Simulation summary

Q: What does r²SCAN give for the (21-32) surface of YPd3Ga2 (space group P6/mmm)?
A: The surface energy is 1.3 J/m².

Q: What does r²SCAN give for the (221) Ta2PtBe2 surface (space group P4/mbm, #127)?
A: The surface energy is 3.1 J/m².

Task: estimate the r²SCAN result for the (201) Ti2Cr2C3 surface (space group C2/m, #12).
Answer: surface energy 2.3 J/m²

Q: What does r²SCAN give for the (010) Cu2CdSnTe2S2 surface (space group Fmm2, #42)?
A: The surface energy is 0.3 J/m².

Task: estimate the r2SCAN+rVV10 result for the (101) Th2Al surface (space group I4/mcm, #140).
Answer: surface energy 1.5 J/m²

Q: What does r²SCAN give for the (311) surface of Y2CuO4 (space group Cmce)?
A: The surface energy is 1.1 J/m².

Q: What does r²SCAN give for the (11-23) Sc2Ni3Ir surface (space group R-3m, #166) (spin polarisation off)?
A: The surface energy is 2.1 J/m².

Task: estimate the r²SCAN result for the (110) CsCl-type RuGa surface.
Answer: surface energy 1.9 J/m²

Q: What does r2SCAN+rVV10 give for the (11-26) As4S3 surface (space group R-3m, #166)?
A: The surface energy is 0.5 J/m².

Task: estimate the r²SCAN result for the (210) surface of LaPt3 (space group Pm-3m).
Answer: surface energy 1.2 J/m²

Q: What does r2SCAN+rVV10 give for the (110) CaSn4Te5 surface (space group I4/mmm, #139)?
A: The surface energy is 0.3 J/m².

Q: What does r²SCAN give for the (20-1) Ca2MgCu2 surface (space group C2/c, #15)?
A: The surface energy is 0.8 J/m².

Task: estimate the r2SCAN+D4 result for the (010) surface of AgBi3 (space group Imm2).
Answer: surface energy 0.4 J/m²

Task: estimate the r²SCAN result for the (10-11) Hf3MnFe8 surface (space group P3m1, #156).
Answer: surface energy 2.6 J/m²

Q: What does r²SCAN give for the (10-10) SnGe4O9 surface (space group P321, #150)?
A: The surface energy is 0.7 J/m².

Task: estimate the r²SCAN result for the (212) TiCdAl2 surface (space group P4/mmm, #123).
Answer: surface energy 1.5 J/m²

Task: estimate the r2SCAN+rVV10 result for the (20-1) surface of Nd8P4S3 (space group C2/m).
Answer: surface energy 0.9 J/m²

Task: estimate the r2SCAN+rVV10 result for the (102) Zn2GeSe4 surface (space group I-42m, #121).
Answer: surface energy 0.6 J/m²

Q: What does r²SCAN give for the (10-11) Nb5S8 surface (space group P63/mmc, #194)?
A: The surface energy is 1.1 J/m².

Task: estimate the r²SCAN result for the (11-20) LaPdCd surface (space group P-62m, #189).
Answer: surface energy 1.0 J/m²

Task: estimate the r²SCAN result for the (112) Cu15Au4Ge surface (space group P4/mmm, #123).
Answer: surface energy 1.4 J/m²

Q: What does r2SCAN+rVV10 give for the (10-11) ZnTe surface (space group P6422, #181)?
A: The surface energy is 0.5 J/m².
Experimentally, ZnTe (F-43m) has a surface energy of 0.56 J/m² ((110) face, fracture energy, fracture experiments).

Q: What does r²SCAN give for the (112) Ag2ZnSnS4 surface (space group I-42m, #121)?
A: The surface energy is 0.5 J/m².

Q: What does r²SCAN give for the (011) orthorhombic-I HfO2 surface?
A: The surface energy is 1.7 J/m².